First-principles data

With PBEsol, we obtain for a (110) slab of SrB6 [Pm-3m, No. 221] (11.8 Å thick film) a surface energy of 3.05 J/m2.

Calculations on the (100) surface of Mg3Zn2O5 [C2/m] (12.9 Å film) with TPSS (remark: doubtful: it includes the strain energy of another functional's geometry) yield a surface energy of 2.72 J/m2.

With r²SCAN, we obtain for the (110) surface of zinc-blende GaP [F-43m] (7.7 Å film) (remark: doubtful: it includes the strain energy of another functional's geometry) a surface energy of 0.90 J/m2. As measured, the (110) surface of GaP (F-43m) has a surface energy of 1.9 J/m² (zinc-blende, (110) face).

With PBE, we obtain for a (110) slab of TiZrGe2Si2 [F222, No. 22] (6.6 Å thick film) a surface energy of 1.50 J/m2.